## SbHPOBr3F6 [Pnma]
diffusion Monte Carlo on cohesion (with LDA's fixed nodes, against r2SCAN+rVV10) results
correction by diffusion Monte Carlo to the cohesive energy: -0.05 eV per atom

## LiAlO2 (lithium aluminium oxide) [P41212]
diffusion Monte Carlo on cohesion (with LDA's fixed nodes, against r2SCAN) results
correction by diffusion Monte Carlo to the cohesive energy: 0.01 eV per atom

## Sr3As14 [P21/c]
diffusion Monte Carlo on cohesion (with LDA's fixed nodes, against r2SCAN) results
correction by diffusion Monte Carlo to the cohesive energy: -0.08 eV per atom

## Al17O21N3 [P1]
diffusion Monte Carlo on cohesion (with LDA's fixed nodes, against r2SCAN) results
correction by diffusion Monte Carlo to the cohesive energy: 0.03 eV per atom

## SrCa(CO3)2 [Pmc21]
diffusion Monte Carlo on cohesion (with LDA's fixed nodes, against r2SCAN+rVV10) results
correction by diffusion Monte Carlo to the cohesive energy: -0.19 eV per atom

## MgSe2O5 (magnesium diselenite) [Pbcn]
diffusion Monte Carlo on cohesion (with LDA's fixed nodes, against r2SCAN) results
correction by diffusion Monte Carlo to the cohesive energy: -0.17 eV per atom

## Cs3PSe4 [Pnma]
diffusion Monte Carlo on cohesion (with LDA's fixed nodes, against r2SCAN) results
correction by diffusion Monte Carlo to the cohesive energy: 0.04 eV per atom

## Ba6ZrS8 [Fm-3m]
diffusion Monte Carlo on cohesion (with LDA's fixed nodes, against r2SCAN+rVV10) results
correction by diffusion Monte Carlo to the cohesive energy: -0.30 eV per atom

## Cs2P3 [Fmmm]
diffusion Monte Carlo on cohesion (with LDA's fixed nodes, against r2SCAN) results
correction by diffusion Monte Carlo to the cohesive energy: -0.03 eV per atom

## β-sodium disulphide
diffusion Monte Carlo on cohesion (with LDA's fixed nodes, against r2SCAN+rVV10) results
correction by diffusion Monte Carlo to the cohesive energy: -0.06 eV per atom

## BeSiAsP [I212121]
diffusion Monte Carlo on cohesion (with LDA's fixed nodes, against r2SCAN) results
correction by diffusion Monte Carlo to the cohesive energy: -0.12 eV per atom

## LiMgSbO4 [P4122]
diffusion Monte Carlo on cohesion (with LDA's fixed nodes, against r2SCAN+rVV10) results
correction by diffusion Monte Carlo to the cohesive energy: -0.14 eV per atom

## gamma-disodium tetrafluoroberyllate [Pnma]
diffusion Monte Carlo on cohesion (with LDA's fixed nodes, against r2SCAN+rVV10) results
correction by diffusion Monte Carlo to the cohesive energy: -0.07 eV per atom

## Sr(SH)I [P21/m]
diffusion Monte Carlo on cohesion (with LDA's fixed nodes, against r2SCAN+rVV10) results
correction by diffusion Monte Carlo to the cohesive energy: -0.14 eV per atom

## BaSr2MgSi2O8 [P-3m1]
diffusion Monte Carlo on cohesion (with LDA's fixed nodes, against r2SCAN) results
correction by diffusion Monte Carlo to the cohesive energy: -0.05 eV per atom

## AlSe [R3m]
diffusion Monte Carlo on cohesion (with LDA's fixed nodes, against r2SCAN+rVV10) results
correction by diffusion Monte Carlo to the cohesive energy: -0.12 eV per atom

## NaIO3 (sodium iodate) [Pnma]
diffusion Monte Carlo on cohesion (with LDA's fixed nodes, against r2SCAN) results
correction by diffusion Monte Carlo to the cohesive energy: -0.16 eV per atom

## β-tripotassium hexafluoroaluminate [I4/m]
diffusion Monte Carlo on cohesion (with LDA's fixed nodes, against r2SCAN) results
correction by diffusion Monte Carlo to the cohesive energy: 0.01 eV per atom

## Sr2(CN2)F2 [P-3m1]
diffusion Monte Carlo on cohesion (with LDA's fixed nodes, against r2SCAN+rVV10) results
correction by diffusion Monte Carlo to the cohesive energy: -0.11 eV per atom

## Ba3Sc2O5Cl2 [I4/mmm]
diffusion Monte Carlo on cohesion (with LDA's fixed nodes, against r2SCAN) results
correction by diffusion Monte Carlo to the cohesive energy: -0.09 eV per atom

## K3AlO3 [C2/m]
diffusion Monte Carlo on cohesion (with LDA's fixed nodes, against r2SCAN) results
correction by diffusion Monte Carlo to the cohesive energy: -0.04 eV per atom

## hexagonal trilithium phosphide
diffusion Monte Carlo on cohesion (with LDA's fixed nodes, against r2SCAN) results
correction by diffusion Monte Carlo to the cohesive energy: 0.03 eV per atom

## Sr3P6O6N8 [P-3]
diffusion Monte Carlo on cohesion (with LDA's fixed nodes, against r2SCAN) results
correction by diffusion Monte Carlo to the cohesive energy: -0.02 eV per atom

## SrAl4O7 (strontium dialuminate) [C2/c]
diffusion Monte Carlo on cohesion (with LDA's fixed nodes, against r2SCAN) results
correction by diffusion Monte Carlo to the cohesive energy: 0.02 eV per atom

## Mg4Te3Se [Pmn21]
diffusion Monte Carlo on cohesion (with LDA's fixed nodes, against r2SCAN) results
correction by diffusion Monte Carlo to the cohesive energy: 0.04 eV per atom

## KSrBr3 [R-3]
diffusion Monte Carlo on cohesion (with LDA's fixed nodes, against r2SCAN+rVV10) results
correction by diffusion Monte Carlo to the cohesive energy: -0.03 eV per atom

## CsBrO4 (caesium perbromate) [I41/amd]
diffusion Monte Carlo on cohesion (with LDA's fixed nodes, against r2SCAN+rVV10) results
correction by diffusion Monte Carlo to the cohesive energy: -0.16 eV per atom

## Ba2OTe [P4/nmm]
diffusion Monte Carlo on cohesion (with LDA's fixed nodes, against r2SCAN+rVV10) results
correction by diffusion Monte Carlo to the cohesive energy: -0.30 eV per atom

## alpha-hexaboron monoxide
diffusion Monte Carlo on cohesion (with LDA's fixed nodes, against r2SCAN) results
correction by diffusion Monte Carlo to the cohesive energy: -0.15 eV per atom

## Mg3Si9B36C [R3m]
diffusion Monte Carlo on cohesion (with LDA's fixed nodes, against r2SCAN) results
correction by diffusion Monte Carlo to the cohesive energy: -0.16 eV per atom

## SrB2S4 [P21/c]
diffusion Monte Carlo on cohesion (with LDA's fixed nodes, against r2SCAN) results
correction by diffusion Monte Carlo to the cohesive energy: -0.06 eV per atom

## Rb2LiCl3 [Cmcm]
diffusion Monte Carlo on cohesion (with LDA's fixed nodes, against r2SCAN+rVV10) results
correction by diffusion Monte Carlo to the cohesive energy: 0.03 eV per atom